Simulation summary

When cubic BN (F-43m) containing 1.3×10²¹ cm⁻³ substitutional Zn on B sites (1.56% site fraction) (non-SOC calculation, ordered array of neutral impurities, host at its undoped r2SCAN lattice constants) is calculated with TASK on r2SCAN geometries (remark: not checked against measurements; its carriers are neither clearly free nor bound; the valence band edge is ill-defined), the calculated mean height above the valence band edge of the minority-spin impurity band in the forbidden gap is 0.29 eV, the calculated bottom of the dopant-induced minority-spin band in the bandgap, referenced to the top of the valence band is 0.17 eV, the calculated energy above E$_{v}$ of the top of the minority-spin impurity band in the band gap is 0.43 eV, the band filling of the minority-spin impurity states in the gap is 52 %, the dopant (Zn) contribution to the spin-minority defect band in the gap is 17 % and the projection of the spin-down (minority) in-gap impurity band onto the atoms adjacent to Zn is 36 %.

When InP (F-43m) with C on 1.56% of the In sites (3.1×10²⁰ cm⁻³) (periodic array of neutral dopants, at the undoped r2SCAN+rVV10 lattice, site symmetry 3m, no spin-orbit coupling) is calculated with TASK on r2SCAN geometries (remark: not checked against measurements; another form is close in energy, and other methods may prefer it), the calculated mean height above the valence band edge of the minority-spin impurity band in the forbidden gap is 1.36 eV, the calculated bottom of the dopant-induced minority-spin band in the bandgap, referenced to the top of the valence band is 1.26 eV, the calculated energy above E$_{v}$ of the top of the minority-spin impurity band in the band gap is 1.40 eV, the band filling of the minority-spin impurity states in the gap is 0.0 %, the dopant (C) contribution to the spin-minority defect band in the gap is 29 % and the projection of the spin-down (minority) in-gap impurity band onto the atoms adjacent to C is 16 %.

We ran r2SCAN on β-Ga2O3 (C2/m) with Pb on 4.17% of the Ga sites (1.6×10²¹ cm⁻³) (periodic array of neutral dopants, site beside 6 O, at the undoped r2SCAN lattice, site symmetry m, no spin-orbit coupling) (remark: not checked against measurements; another form is close in energy, and other methods may prefer it; its carriers are neither clearly free nor bound) and found that its calculated mean height above the valence band edge of the minority-spin impurity band in the forbidden gap is 2.88 eV, its calculated bottom of the dopant-induced minority-spin band in the bandgap, referenced to the top of the valence band is 2.35 eV, its calculated energy above E$_{v}$ of the top of the minority-spin impurity band in the band gap is 3.01 eV, its band filling of the minority-spin impurity states in the gap is 2 %, its dopant (Pb) contribution to the spin-minority defect band in the gap is 36 % and its projection of the spin-down (minority) in-gap impurity band onto the atoms adjacent to Pb is 47 %.

When 2H-MoTe$_{2}$ (space group P63/mmc) with N replacing 2.08% of the Te atoms (5.4×10²⁰ cm⁻³) (bulk layered structure, periodically repeated neutral impurities, r2SCAN+rVV10 lattice of the pure host, spin-orbit coupling not included) is calculated with TASK on r2SCAN+rVV10 geometries (remark: not checked against measurements; its carriers are neither clearly free nor bound; the valence band edge is ill-defined), the calculated mean height above the valence band edge of the minority-spin impurity band in the forbidden gap is 0.30 eV, the calculated bottom of the dopant-induced minority-spin band in the bandgap, referenced to the top of the valence band is 0.24 eV, the calculated energy above E$_{v}$ of the top of the minority-spin impurity band in the band gap is 0.38 eV, the band filling of the minority-spin impurity states in the gap is 11 %, the dopant (N) contribution to the spin-minority defect band in the gap is 8 % and the projection of the spin-down (minority) in-gap impurity band onto the atoms adjacent to N is 14 %.

When InAlP$_{2}$ (P-4m2) at a substitutional Ge doping level of 1.4×10²¹/cm³ (12.5% of In positions) (ordered alloy, neutral dopants in a periodic supercell, undoped r2SCAN lattice parameters, without SOC) is calculated with TASK on r2SCAN geometries (remark: not checked against measurements), the calculated mean height above the valence band edge of the minority-spin impurity band in the forbidden gap is 2.30 eV, the calculated bottom of the dopant-induced minority-spin band in the bandgap, referenced to the top of the valence band is 1.90 eV, the calculated energy above E$_{v}$ of the top of the minority-spin impurity band in the band gap is 2.47 eV, the band filling of the minority-spin impurity states in the gap is 6 %, the dopant (Ge) contribution to the spin-minority defect band in the gap is 28 % and the projection of the spin-down (minority) in-gap impurity band onto the atoms adjacent to Ge is 42 %.